When CaLuPt (I4/mmm) is calculated with r2SCAN, the V/N is 25.8 A^3/atom.

When Y2ScPd (Pnma) is calculated with r2SCAN (remark: the magnetic order is undecided), the net magnetization is 0.12 μB/atom.

We ran r2SCAN on Zr2N2Te (P-3m1) and found that its V/N is 16.8 A^3/atom.

We ran HSE06 on SrThI6 (P-31c) and found that its calculated smallest valence-to-conduction band separation at the same k-point is 4.23 eV.

When Tl2MgF4 (I4/mmm) is calculated with r2SCAN+rVV10, the V/N is 15.9 A^3/atom.

When SiO2 of zeolite framework type ATO at a temperature of 335 K and a pressure of 8 bar (20% xenon in krypton) is calculated with VASP (PBE-D3), the sorption selectivity is 17.2.

We ran our DFT code (PBE) on CoSi2-contacted silicon with a type-B interface and 1/3 Sb occupancy of plane 2 at a doping level of 3×10²⁰/cm³ and found that its n-type barrier height φ_Bn is 0.0126 eV, its interface separation work (W_sep) is 2.60 J m-2, its depth of E_F in the slab's own bands is 0.00 eV and its log10 of the p-type specific contact resistance is -8.42 Ω cm².

When AcTe (Pm-3m) is calculated with r2SCAN+rVV10, the net magnetization is 0.34 μB/atom.

We ran PBEsol on the Si3Ge-on-Si heterostructure at a strain of +1% and found that its barrier strain magnitude is 0.108 %.

When Fe2AsS3 (Pm) is calculated with r2SCAN, the net magnetization is 0.00 μB/atom.

We ran r2SCAN+rVV10 on the (210) face of Zr5Te4 (I4/m) and found that its surface formation energy is 0.84 J m-2.

We ran r2SCAN+rVV10 on CeRhAs (Pnma) and found that its net magnetization is 0.00 μB/atom.